4H-SiC (space group P63mc), S on C's site next to a vacancy of Si, 4H polytype, charge -1, spin 1/2, on the hexagonal site of C and the quasi-cubic site of Si, about C1 symmetry, nucleus: Si with 4 C at 1.84 to 1.91 Å, 1.84 Å from the atom with the most spin by HSE (remark: the isotropic part lacks core polarization) -> ²⁹Si principal hyperfine coupling constant (smallest in magnitude) 33.2 MHz, median-magnitude eigenvalue of A(²⁹Si) 33.7 MHz, silicon-29 hyperfine interaction along the principal axis of strongest coupling 35.4 MHz